* aluminum nitride (AlN), Y-B pair (YAl–BAl), charge +1, spin 1/2, about Cs symmetry, nucleus: Al with 4 N at 1.87 to 1.94 Å, 1.94 Å from the atom with the most spin: HSE06 (remark: the isotropic part lacks core polarization) ²⁷Al principal hyperfine constant Aii (smallest in magnitude) -21.1 MHz, intermediate-magnitude principal value of the ²⁷Al hyperfine tensor -23.5 MHz, largest-magnitude principal value of the ²⁷Al hyperfine tensor -24.1 MHz